Q: What does r2SCAN give for cubic NaAsF6 [Fm-3m, no. 225]?
A: The volume is 16.2 Å³ per atom.

Task: estimate the r2SCAN result for orthorhombic Ba5H2S2I4 [Cmcm, no. 63].
Answer: volume 36.7 Å³ per atom